Within r2SCAN, niobium-doped WSe₂ with a dopant concentration of 10^20.5 cm⁻³, annealed at 425 °C after growth at 1100 °C, an anion share of 0.3 and a hydrogen partial pressure of 10^−3.5 bar is found to have a log₁₀ of the valence-band hole concentration in cm⁻³ of 20.50, an acceptor energy level of 0.0823 eV, a decimal logarithm of the solubility in atoms per cubic centimetre of 21.08 and a chemical-potential supersaturation of -0.389 eV.